Computed values

Calculations on InSn4Bi (310) (C2/m, #12) with RPBE (remark: perhaps lowered by a distortion) yield a surface formation energy of 0.2 J/m².

Calculations on Sc6NpO12 (R-3) with DFT-r2SCAN yield a V/N of 12 Å3/atom.